Relaxed structures from a DFT study of As on Ga's site near the interface of Al2O3 on cation-terminated In0.5Ga0.5As(001)

They can include metastable forms and reference structures, such as a clean host or a free molecule. Learned potentials proposed many of the starting structures, and made any amorphous part.

A periodic cell (Al58As49Ga27H2In28O98, charge +1, net moment 1 μB), relaxed in r2SCAN:
262
Lattice="11.849 0 0 0 11.7451 0 0.4268 0.5867 31.418" pbc="T T T"
In 0.473 0.113 0.036
In 6.542 5.62 0.003
Ga 9.113 3.124 0.084
O 7.884 10.592 0.128
Ga 2.673 3.307 0.218
In 11.452 6.603 0.261
In 6.142 0.064 0.445
Ga 2.929 9.17 0.85
Ga 8.986 9.273 0.836
As 4.398 4.745 1.506
As 10.277 4.701 1.639
As 7.663 1.81 1.653
As 7.545 7.463 1.736
As 1.694 1.663 1.808
As 1.571 7.466 1.823
As 10.563 10.78 1.874
As 4.439 10.63 2.006
In 0.083 3.232 3.095
In 5.94 3.274 3.058
Ga 9.028 0.358 3.207
Ga 8.895 6.046 3.204
Ga 3.134 6.089 3.181
In 6.019 8.963 3.273
In 0.104 9.117 3.293
Ga 3.004 0.341 3.375
As 1.718 4.642 4.627
As 10.334 7.521 4.612
As 7.658 10.539 4.625
As 4.444 1.819 4.683
As 10.331 1.851 4.68
As 7.534 4.63 4.693
As 4.354 7.603 4.735
As 1.693 10.546 4.8
Ga 9.002 8.995 6.047
In 6.01 0.27 6.078
In 11.93 0.38 6.135
In 0.133 6.134 6.102
Ga 3.057 3.231 6.154
Ga 9.006 3.273 6.152
In 5.998 6.15 6.169
Ga 3.053 9.093 6.234
As 10.402 10.454 7.52
As 1.69 1.783 7.646
As 7.595 1.792 7.594
As 4.42 4.671 7.643
As 10.365 4.712 7.621
As 1.673 7.609 7.645
As 7.606 7.641 7.619
As 4.446 10.57 7.646
As 8.213 11.224 8.331
Ga 3.048 0.281 9.077
In 11.919 3.227 9.123
Ga 3.039 6.128 9.087
Ga 8.975 6.166 9.063
In 6.01 3.236 9.162
In 5.967 9.042 9.154
In 11.941 9.056 9.158
As 4.392 1.753 10.568
As 1.669 4.718 10.58
As 7.633 4.73 10.575
As 4.38 7.55 10.595
As 10.344 7.571 10.588
As 7.616 10.514 10.64
As 1.668 10.584 10.562
As 10.387 1.825 10.688
Ga 3.034 3.25 12.009
Ga 3.005 9.06 11.983
In 11.936 0.257 12.107
In 6.054 0.385 12.051
Ga 9.007 3.304 12.066
In 6.042 6.162 12.098
In 11.958 6.159 12.116
Ga 9.025 9.018 12.078
As 4.422 10.525 13.343
As 1.661 1.852 13.496
As 7.646 1.86 13.515
As 4.415 4.668 13.505
As 10.326 10.498 13.533
As 10.379 4.692 13.601
As 7.651 7.61 13.594
As 1.673 7.676 13.571
Ga 3.089 0.288 14.741
Ga 8.993 0.319 14.908
Ga 3.06 6.144 14.948
In 5.991 9.168 14.915
In 5.967 3.216 15.043
In 11.939 3.235 15.142
Ga 9.022 6.105 15.108
In 11.817 9.007 15.11
As 1.629 10.727 16.208
As 4.499 1.479 16.337
As 7.464 10.795 16.315
As 4.507 7.583 16.388
As 10.379 1.59 16.511
As 7.651 4.566 16.544
As 1.782 4.736 16.502
As 10.386 7.464 16.718
Ga 2.913 9.078 17.416
Ga 8.765 9.145 17.51
Ga 3.08 2.925 17.634
In 6.427 6.47 17.809
In 0.445 0.492 18.035
Ga 8.89 2.835 18.017
O 1.532 8.033 18.146
In 6.094 0.411 18.303
In 0.523 6.208 18.335
O 7.382 8.196 18.392
O 1.629 2.143 18.581
O 7.868 1.511 18.928
O 4.355 3.35 18.935
H 9.66 3.733 19.017
O 2.828 10.048 19.088
O 8.76 10.197 19.125
O 3.38 6.038 19.506
O 4.343 0.723 19.592
Al 1.37 9.011 19.591
O 5.745 10.279 19.674
O 0.752 4.637 19.772
Al 4.595 4.856 19.785
O 6.083 5.853 19.791
Al 7.239 9.324 19.771
O 11.515 9.351 19.828
O 11.688 11.777 19.961
Al 1.174 2.967 20.075
Al 10.214 10.662 20.132
Al 4.058 10.809 20.149
O 11.82 6.972 20.468
Al 4.401 2.263 20.577
Al 8.043 1.487 20.753
O 11.487 2.516 20.814
O 6.301 2.214 20.894
O 2.292 8.335 20.942
Al 3.124 6.828 20.996
O 9.606 0.506 21.117
O 2.628 2.942 21.084
O 7.221 8.229 21.197
Al 0.489 5.526 21.259
Al 11.032 8.355 21.334
O 4.782 4.037 21.369
Al 6.228 6.73 21.364
O 9.616 9.556 21.41
O 8.594 3.11 21.499
Al 11.451 0.865 21.644
O 3.222 10.628 21.798
Al 10.323 3.299 21.942
Al 6.738 3.701 21.908
O 7.373 11.932 21.915
O 2.156 5.674 21.994
O 4.579 6.939 21.984
O 4.334 1.206 22.166
O 10.988 4.92 22.235
O 1.282 0.934 22.384
Al 3.099 4.088 22.435
O 6.956 5.45 22.356
O 9.926 7.402 22.465
Al 8.524 8.565 22.496
O 0.367 9.063 22.516
Al 2.186 9.257 22.469
Al 6.014 1.094 22.608
Al 9.008 11.499 22.808
Al 2.904 12.113 22.817
O 10.89 11.45 23.034
O 11.041 2.317 23.238
O 6.547 2.704 23.356
Al 10.306 6.042 23.491
O 1.634 3.754 23.602
O 2.911 8.104 23.631
O 4.191 4.752 23.695
O 8.579 9.972 23.671
Al 1.078 2.065 23.791
Al 3.837 6.563 23.803
O 7.635 7.693 23.828
Al 11.835 10.23 23.816
O 8.859 1.177 23.948
Al 7.295 5.996 24.046
O 1.821 10.338 24.066
O 8.977 5.181 24.236
O 6.194 0.465 24.373
O 2.829 1.293 24.355
O 11.786 6.367 24.434
Al 7.352 1.784 24.604
Al 1.214 5.113 24.726
O 5.318 6.81 24.726
Al 10.342 1.674 24.891
Al 8.202 8.941 25.095
Al 2.432 8.986 25.096
O 12.121 1.451 25.229
Al 5.07 4.641 25.238
O 6.829 4.782 25.247
O 11.048 9.553 25.233
O 2.663 5.943 25.251
O 6.381 9.543 25.389
O 9.501 7.562 25.549
Al 8.565 4.139 25.702
Al 11.433 7.77 25.701
O 10.264 3.353 25.772
Al 6.101 11.223 25.846
Al 3.722 1.457 25.879
Al 5.425 8.157 25.888
O 4.659 3.018 25.963
O 7.853 2.52 26.075
O 1.274 8.314 26.212
O 3.758 8.754 26.215
O 9.776 0.493 26.266
O 1.064 4.302 26.305
O 4.596 11.796 26.538
O 8.617 9.695 26.696
Al 10.31 10.501 26.694
Al 0.766 1.044 26.837
O 4.564 5.352 26.901
Al 2.65 5.101 27.016
Al 9.404 6.644 27.05
O 11.168 6.562 27.045
O 2.421 1.485 27.12
Al 11.445 3.662 27.08
O 6.597 7.468 27.079
O 12.121 11.17 27.057
O 6.969 12.044 27.2
O 8.756 5.03 27.252
Al 8.483 1.263 27.358
Al 2.626 8.09 27.593
Al 4.888 3.655 27.733
O 11.578 2.068 27.867
O 1.947 6.446 27.981
Al 7.654 8.827 28.032
Al 5.626 6.324 28.12
O 3.133 3.805 28.207
O 10.842 9.444 28.208
Al 5.436 12.096 28.347
Al 12.136 6.201 28.44
O 4.191 7.554 28.405
O 6.082 9.706 28.445
O 4.941 2.085 28.469
O 8.851 2.65 28.541
O 6.301 4.603 28.472
O 8.887 7.452 28.464
Al 12.23 10.41 28.613
Al 3.108 1.947 28.75
Al 8.046 4.204 28.712
O 11.768 4.491 28.681
O 1.978 9.518 28.687
O 9.249 12.031 28.809
O 3.732 11.896 29.144
Al 10.556 1.418 29.21
Al 5.214 8.559 29.428
Al 10.012 8.465 29.455
O 8.456 9.485 29.527
O 6.206 7.105 29.742
O 11.458 7.179 29.674
O 11.759 11.771 29.71
Al 3.041 10.467 29.757
Al 8.086 11.144 29.78
O 6.534 12.021 29.828
O 1.75 2.132 29.919
Al 0.655 3.531 30.007
O 8.344 4.735 30.431
O 10.91 2.669 30.566
O 4.197 9.376 30.584
H 4.162 3.267 30.681
O 1.499 4.648 31.064
O 10.473 8.8 31.182
O 2.151 10.776 31.245

A periodic cell (Al58As49Ga27H2In28O98, charge -1, net moment 1 μB), relaxed in r2SCAN:
262
Lattice="11.849 0 0 0 11.7451 0 0.4268 0.5867 31.418" pbc="T T T"
In 6.534 5.632 0.014
In 0.488 0.1 0.08
Ga 9.105 3.119 0.074
O 7.932 10.625 0.115
Ga 2.686 3.31 0.238
In 11.451 6.609 0.268
In 6.166 0.064 0.45
Ga 9.005 9.288 0.843
Ga 2.941 9.164 0.861
As 4.399 4.74 1.507
As 10.288 4.681 1.612
As 7.67 1.815 1.656
As 7.544 7.492 1.703
As 1.704 1.673 1.821
As 1.577 7.462 1.821
As 10.579 10.774 1.9
As 4.459 10.629 1.99
In 0.065 3.21 3.129
In 5.936 3.267 3.079
Ga 8.908 6.063 3.148
Ga 9.042 0.367 3.23
Ga 3.126 6.076 3.195
In 6.025 8.964 3.284
In 0.124 9.108 3.331
Ga 3.043 0.349 3.375
As 1.714 4.625 4.636
As 7.535 4.689 4.626
As 10.339 7.485 4.585
As 7.672 10.524 4.622
As 4.48 1.792 4.716
As 10.331 1.836 4.723
As 4.362 7.59 4.729
As 1.745 10.553 4.776
Ga 9.002 8.951 6.035
In 6.065 0.236 6.132
Ga 8.946 3.318 6.108
In 0.13 6.126 6.126
In 11.906 0.266 6.162
Ga 3.048 3.198 6.174
In 5.995 6.131 6.18
Ga 3.071 9.091 6.236
As 7.547 1.901 7.529
As 10.362 10.363 7.456
As 1.659 1.746 7.642
As 4.394 4.672 7.646
As 10.352 4.694 7.62
As 1.688 7.605 7.644
As 7.602 7.625 7.611
As 4.467 10.559 7.663
As 9.167 0.511 8.85
Ga 3.054 0.287 9.089
In 11.928 3.23 9.148
Ga 3.071 6.165 9.093
Ga 8.991 6.172 9.073
In 11.9 9.054 9.091
In 5.995 3.248 9.151
In 6.093 9.136 9.169
As 1.632 10.579 10.535
As 4.426 1.728 10.586
As 1.701 4.731 10.569
As 7.627 4.738 10.58
As 4.437 7.622 10.562
As 10.336 7.586 10.604
As 7.752 10.581 10.578
As 10.348 1.884 10.735
In 6.116 0.282 12.005
Ga 3.047 3.239 12.001
Ga 3.004 9.078 11.959
In 11.914 0.277 12.093
Ga 8.994 3.351 12.127
In 6.043 6.192 12.088
In 11.953 6.153 12.098
Ga 8.914 9.019 12.064
As 4.409 10.536 13.345
As 1.665 1.833 13.489
As 7.629 1.842 13.513
As 4.425 4.673 13.495
As 10.305 10.483 13.512
As 10.375 4.723 13.64
As 7.659 7.575 13.645
As 1.676 7.676 13.554
Ga 3.087 0.29 14.74
Ga 8.999 0.315 14.892
Ga 3.061 6.144 14.931
In 5.985 9.162 14.89
In 5.971 3.209 15.025
In 11.945 3.227 15.117
In 11.809 9.012 15.075
Ga 9.017 6.098 15.152
As 1.621 10.722 16.208
As 4.497 1.485 16.341
As 7.463 10.786 16.309
As 4.503 7.588 16.385
As 10.375 1.596 16.509
As 1.781 4.731 16.493
As 7.642 4.541 16.571
As 10.39 7.479 16.731
Ga 2.905 9.077 17.409
Ga 8.764 9.149 17.51
Ga 3.077 2.93 17.624
In 6.421 6.47 17.794
In 0.436 0.497 18.017
Ga 8.884 2.836 18.014
O 1.543 8.018 18.163
In 6.095 0.416 18.271
In 0.496 6.208 18.3
O 7.387 8.186 18.4
O 1.632 2.14 18.586
O 7.867 1.503 18.936
O 4.349 3.347 18.945
H 9.67 3.702 19.037
O 2.819 10.048 19.096
O 8.753 10.195 19.141
O 3.389 6.037 19.514
O 4.349 0.718 19.605
Al 1.371 9.006 19.591
O 5.733 10.259 19.686
O 0.749 4.644 19.767
Al 4.603 4.856 19.782
O 6.089 5.853 19.796
Al 7.23 9.32 19.765
O 11.518 9.353 19.84
O 11.685 11.778 19.959
Al 1.174 2.975 20.066
Al 10.213 10.661 20.128
Al 4.056 10.805 20.144
O 11.819 6.98 20.485
Al 4.398 2.265 20.568
Al 8.042 1.488 20.747
O 11.495 2.518 20.823
O 6.301 2.218 20.901
Al 3.125 6.831 20.995
O 2.292 8.338 20.952
O 9.607 0.511 21.121
O 2.623 2.946 21.087
O 7.223 8.23 21.203
Al 0.49 5.53 21.251
Al 11.035 8.36 21.341
O 4.782 4.042 21.372
Al 6.227 6.732 21.361
O 9.623 9.568 21.426
O 8.594 3.112 21.505
Al 11.457 0.858 21.628
O 3.223 10.634 21.807
Al 10.324 3.298 21.941
Al 6.737 3.706 21.907
O 7.374 11.935 21.915
O 2.156 5.677 21.998
O 4.579 6.944 21.988
O 4.332 1.222 22.172
O 10.989 4.922 22.234
O 1.28 0.935 22.386
Al 3.101 4.091 22.43
O 6.956 5.455 22.36
O 9.923 7.407 22.472
Al 8.523 8.57 22.497
O 0.368 9.066 22.527
Al 2.186 9.263 22.472
Al 6.014 1.104 22.597
Al 9.012 11.499 22.8
Al 2.906 12.124 22.814
O 10.896 11.458 23.036
O 11.041 2.334 23.253
O 6.547 2.711 23.357
Al 10.306 6.041 23.487
O 1.636 3.755 23.603
O 2.91 8.109 23.636
O 4.188 4.756 23.696
O 8.577 9.977 23.675
Al 1.07 2.069 23.788
Al 3.834 6.566 23.799
O 7.635 7.697 23.833
Al 11.835 10.235 23.821
O 8.864 1.175 23.941
Al 7.295 6 24.047
O 1.818 10.34 24.078
O 8.977 5.185 24.24
O 6.196 0.467 24.366
O 2.827 1.293 24.357
O 11.781 6.367 24.437
Al 7.359 1.783 24.592
Al 1.21 5.112 24.724
O 5.313 6.818 24.724
Al 10.341 1.677 24.892
Al 8.201 8.945 25.096
Al 2.426 8.985 25.099
O 12.121 1.45 25.229
Al 5.068 4.641 25.236
O 6.825 4.79 25.248
O 2.655 5.947 25.247
O 11.046 9.556 25.236
O 6.379 9.548 25.385
O 9.5 7.567 25.556
Al 8.562 4.143 25.708
Al 11.427 7.77 25.706
O 10.263 3.356 25.784
Al 6.108 11.229 25.842
Al 3.725 1.456 25.879
Al 5.422 8.163 25.888
O 4.659 3.018 25.959
O 7.855 2.522 26.056
O 1.269 8.313 26.216
O 3.753 8.754 26.217
O 9.775 0.497 26.262
O 1.062 4.298 26.303
O 4.601 11.795 26.532
O 8.613 9.702 26.693
Al 10.307 10.506 26.695
Al 0.774 1.039 26.832
O 4.554 5.354 26.892
Al 2.646 5.099 27.014
O 11.164 6.556 27.049
O 2.426 1.48 27.119
Al 11.448 3.654 27.087
Al 9.4 6.648 27.056
O 6.594 7.47 27.073
O 12.126 11.167 27.059
O 6.978 12.048 27.195
O 8.739 5.043 27.252
Al 8.486 1.282 27.362
Al 2.625 8.085 27.595
Al 4.881 3.655 27.731
O 11.577 2.053 27.862
O 1.941 6.443 27.979
Al 7.648 8.836 28.031
Al 5.619 6.328 28.118
O 3.13 3.801 28.2
O 10.843 9.442 28.199
Al 12.131 6.193 28.448
O 4.187 7.549 28.403
O 6.067 9.706 28.425
Al 5.447 12.09 28.35
O 4.942 2.08 28.459
O 8.776 2.663 28.528
O 6.278 4.614 28.471
O 8.882 7.463 28.464
Al 0.392 10.393 28.61
Al 8.02 4.219 28.717
O 11.771 4.481 28.682
O 1.987 9.511 28.686
Al 3.11 1.941 28.756
O 9.279 12.047 28.804
O 3.74 11.889 29.14
Al 10.626 1.365 29.232
Al 5.213 8.559 29.423
Al 10.011 8.472 29.456
O 8.455 9.506 29.511
O 6.211 7.113 29.73
O 11.452 7.179 29.671
O 11.792 11.74 29.721
Al 3.047 10.465 29.764
Al 8.114 11.167 29.781
O 6.551 12.018 29.821
O 1.739 2.113 29.903
Al 0.661 3.521 30.017
O 8.335 4.748 30.425
O 10.915 2.649 30.55
O 4.201 9.37 30.579
H 4.142 3.238 30.679
O 1.518 4.644 31.045
O 10.488 8.822 31.168
O 2.162 10.768 31.248

A periodic cell (Al58As49Ga27H2In28O98, charge -1, net moment 1 μB), relaxed in r2SCAN:
262
Lattice="11.849 0 0 0 11.7451 0 0.4268 0.5867 31.418" pbc="T T T"
In 6.531 5.635 0.02
In 0.486 0.101 0.085
Ga 9.094 3.119 0.081
O 7.905 10.606 0.128
Ga 2.68 3.309 0.25
In 11.432 6.606 0.275
In 6.15 0.066 0.457
Ga 2.926 9.162 0.862
Ga 8.989 9.276 0.856
As 4.391 4.743 1.507
As 10.274 4.68 1.625
As 7.66 1.813 1.659
As 7.538 7.476 1.729
As 1.7 1.67 1.834
As 1.563 7.46 1.822
As 10.569 10.772 1.891
As 4.433 10.633 1.994
In 0.05 3.202 3.137
In 5.92 3.267 3.083
Ga 9.039 0.36 3.233
Ga 8.893 6.04 3.186
Ga 3.112 6.074 3.195
In 6.009 8.974 3.28
In 0.108 9.108 3.326
Ga 3.03 0.345 3.405
As 1.698 4.626 4.635
As 10.324 7.498 4.599
As 7.626 10.554 4.613
As 4.48 1.79 4.73
As 10.293 1.856 4.725
As 7.527 4.645 4.658
As 4.347 7.598 4.719
As 1.702 10.553 4.8
Ga 8.955 8.987 5.998
In 0.113 6.12 6.132
In 11.867 0.305 6.163
In 6.154 0.367 6.2
Ga 3.043 3.205 6.166
Ga 8.829 3.206 6.205
In 5.977 6.124 6.159
Ga 3.063 9.094 6.234
As 10.347 10.349 7.453
As 1.661 1.74 7.643
As 4.415 4.646 7.643
As 10.319 4.678 7.597
As 1.719 7.57 7.64
As 7.614 7.607 7.583
As 4.47 10.603 7.605
As 7.808 1.638 7.755
In 6.11 3.154 8.988
Ga 3.068 0.275 9.092
In 11.9 3.223 9.109
Ga 3.085 6.122 9.094
Ga 8.998 6.159 9.077
In 11.933 9.044 9.066
In 6.028 9.089 9.051
As 9.665 11.386 9.709
As 4.442 1.785 10.521
As 7.589 4.732 10.54
As 1.648 10.575 10.531
As 1.681 4.707 10.561
As 4.437 7.614 10.558
As 10.35 7.591 10.586
As 7.599 10.448 10.681
As 10.347 1.898 10.757
Ga 3.018 9.085 11.945
In 6.07 0.385 12.015
Ga 3.058 3.238 11.98
In 11.941 0.294 12.086
Ga 8.973 3.398 12.087
In 6.042 6.178 12.066
In 11.962 6.158 12.085
Ga 8.96 8.975 12.109
As 4.434 10.537 13.336
As 1.706 1.829 13.496
As 7.657 1.861 13.505
As 4.424 4.675 13.485
As 1.69 7.679 13.544
As 10.325 10.494 13.506
As 10.385 4.719 13.624
As 7.652 7.548 13.651
Ga 3.118 0.288 14.747
Ga 9.01 0.311 14.887
Ga 3.066 6.146 14.924
In 5.999 9.162 14.893
In 5.982 3.22 15.013
In 11.964 3.223 15.099
Ga 9.038 6.094 15.146
In 11.825 9.015 15.068
As 1.635 10.725 16.204
As 4.519 1.495 16.343
As 7.471 10.792 16.307
As 4.508 7.59 16.381
As 10.386 1.601 16.499
As 1.786 4.735 16.488
As 7.651 4.55 16.564
As 10.4 7.485 16.724
Ga 2.912 9.078 17.411
Ga 8.77 9.152 17.505
Ga 3.084 2.936 17.622
In 6.426 6.474 17.794
In 0.445 0.502 18.012
Ga 8.898 2.841 18.009
O 1.547 8.021 18.161
In 6.102 0.422 18.275
In 0.505 6.209 18.3
O 7.393 8.191 18.396
O 1.638 2.145 18.583
O 7.877 1.513 18.93
O 4.353 3.353 18.944
H 9.68 3.71 19.031
O 2.827 10.049 19.095
O 8.761 10.198 19.135
O 3.391 6.041 19.514
O 4.351 0.722 19.604
Al 1.376 9.008 19.591
O 5.741 10.268 19.683
O 0.753 4.647 19.767
Al 4.605 4.861 19.783
O 6.092 5.856 19.794
Al 7.237 9.324 19.763
O 11.524 9.357 19.84
O 11.689 11.784 19.951
Al 1.179 2.978 20.066
Al 10.218 10.665 20.126
Al 4.062 10.809 20.145
O 11.823 6.983 20.482
Al 4.402 2.268 20.569
Al 8.048 1.493 20.744
O 11.499 2.521 20.823
O 6.306 2.221 20.896
Al 3.128 6.833 20.997
O 2.296 8.341 20.952
O 9.612 0.513 21.117
O 2.628 2.949 21.086
O 7.227 8.233 21.199
Al 0.492 5.533 21.251
Al 11.038 8.362 21.34
O 4.786 4.044 21.372
Al 6.23 6.735 21.361
O 9.625 9.569 21.421
O 8.599 3.115 21.503
Al 11.461 0.861 21.626
O 3.227 10.637 21.806
Al 10.329 3.301 21.943
Al 6.74 3.707 21.906
O 7.379 11.938 21.911
O 2.158 5.679 21.997
O 4.582 6.947 21.987
O 4.337 1.224 22.171
O 10.991 4.926 22.233
O 1.283 0.938 22.384
Al 3.102 4.093 22.432
O 6.959 5.457 22.358
O 9.926 7.409 22.469
Al 8.526 8.572 22.495
O 0.371 9.067 22.526
Al 2.189 9.266 22.473
Al 6.019 1.104 22.597
Al 9.017 11.5 22.798
Al 2.909 12.128 22.814
O 10.9 11.457 23.029
O 11.043 2.336 23.253
O 6.552 2.71 23.354
Al 10.306 6.044 23.488
O 1.637 3.757 23.603
O 2.912 8.112 23.635
O 4.19 4.758 23.696
O 8.58 9.978 23.671
Al 1.071 2.07 23.79
Al 3.835 6.568 23.802
O 7.636 7.699 23.83
Al 11.837 10.237 23.82
O 8.869 1.174 23.941
Al 7.295 6.002 24.047
O 1.82 10.342 24.076
O 8.977 5.187 24.239
O 6.2 0.467 24.364
O 2.828 1.297 24.356
O 11.781 6.369 24.437
Al 7.363 1.782 24.591
Al 1.209 5.114 24.725
O 5.314 6.821 24.724
Al 10.341 1.681 24.897
Al 8.201 8.947 25.094
Al 2.428 8.988 25.099
O 12.121 1.449 25.23
Al 5.068 4.644 25.238
O 6.825 4.791 25.247
O 2.655 5.949 25.246
O 11.046 9.559 25.234
O 6.379 9.55 25.383
O 9.5 7.569 25.553
Al 8.562 4.145 25.709
Al 11.428 7.773 25.706
O 10.264 3.36 25.784
Al 6.107 11.231 25.843
Al 3.724 1.459 25.881
Al 5.422 8.166 25.889
O 4.658 3.021 25.959
O 7.857 2.523 26.054
O 1.269 8.315 26.213
O 3.754 8.756 26.216
O 9.774 0.499 26.268
O 1.062 4.3 26.303
O 4.599 11.797 26.529
O 8.612 9.704 26.69
Al 10.307 10.508 26.696
Al 0.771 1.041 26.835
O 4.553 5.357 26.892
Al 2.645 5.102 27.015
O 11.164 6.56 27.049
O 2.424 1.484 27.12
Al 11.447 3.658 27.091
Al 9.4 6.651 27.055
O 6.593 7.472 27.073
O 12.125 11.168 27.059
O 6.975 12.051 27.196
O 8.738 5.047 27.252
Al 8.483 1.285 27.368
Al 2.625 8.088 27.596
Al 4.88 3.657 27.733
O 11.574 2.056 27.862
O 1.94 6.446 27.978
Al 7.645 8.841 28.03
Al 5.619 6.332 28.121
O 3.129 3.804 28.201
O 10.841 9.445 28.201
O 4.186 7.551 28.404
O 6.062 9.709 28.423
Al 5.444 12.092 28.353
O 4.939 2.082 28.458
O 8.772 2.669 28.526
O 6.277 4.617 28.471
Al 12.13 6.198 28.451
O 8.88 7.468 28.462
Al 0.391 10.396 28.612
Al 8.018 4.225 28.719
O 11.772 4.485 28.684
O 1.987 9.513 28.683
Al 3.107 1.945 28.76
O 9.272 12.054 28.816
O 3.737 11.891 29.139
Al 10.625 1.367 29.237
Al 5.211 8.562 29.425
Al 10.006 8.475 29.457
O 8.451 9.51 29.507
O 6.211 7.116 29.732
O 11.451 7.185 29.673
O 11.791 11.743 29.721
Al 3.045 10.466 29.764
Al 8.107 11.169 29.792
O 6.544 12.02 29.825
O 1.733 2.115 29.904
Al 0.656 3.523 30.023
O 8.333 4.753 30.426
O 10.91 2.654 30.553
O 4.198 9.372 30.581
H 4.13 3.23 30.686
O 1.512 4.643 31.054
O 10.468 8.815 31.173
O 2.152 10.765 31.243
